orthorhombic calcium zinc tin oxide CaZnSnO4 (space group Imma) / r2SCAN shifted to the HSE06 gap / refractive index at long wavelengths: 1.86 / electronic permittivity: 3.44 / refractive index at 589 nm: 1.89 / birefringence at long wavelengths: 0.031 / birefringence at 589 nm: 0.033 / Abbe number: 38